First-principles data

a free-standing slab model of the anatase (I41/amd) TiO2 (101) surface containing 6 cation layers (2×1 cell, bare, doped with 1 Mg for Ti and 1 O vacancy per 39 Å² cell, dopants in the second cation layer) was studied in r2SCAN+rVV10 (remark: not checked against measurements), where its effective coordination number averaged over Mg sites equals 4.9, its average Mg bond length equals 1.998 Å, its mean Mg Bader charge equals 1.69 e, its nearest oxygen vacancy–magnesium distance equals 2.04 Å and its average change in the vectors between bonded atoms far from any dopant equals 0.03 Å.